Tl3Y5O12 (space group Pba2, orthorhombic), neutral O vacancy defect by HSE06 => change in net magnetic moment per vacancy 0.00 μ_B
Y9Co8Ga7 (space group Pm, monoclinic), neutral Y vacancy defect by r²SCAN => change in net magnetic moment per vacancy 0.39 μ_B
ZnH(OH) (space group P21, monoclinic), neutral Zn vacancy defect by r²SCAN+rVV10 => change in net magnetic moment per vacancy 0.00 μ_B
Sr2PaN3 (space group C2/m), neutral N vacancy by r²SCAN+rVV10 => change in net magnetic moment per vacancy 0.00 μ_B
Lu2ZnSe4 (space group Pnma, orthorhombic), neutral Se vacancy defect by r²SCAN => change in net magnetic moment per vacancy 0.00 μ_B
CaMo3S4 (space group P-1, triclinic), neutral S vacancy defect by r²SCAN => change in net magnetic moment per vacancy 0.00 μ_B
RbTaTeO6 (space group P2/c, monoclinic), neutral O vacancy defect by HSE06 => change in net magnetic moment per vacancy 0.00 μ_B
YIr3 (space group P63/mmc, hexagonal), neutral Ir vacancy defect by r²SCAN => change in net magnetic moment per vacancy 0.00 μ_B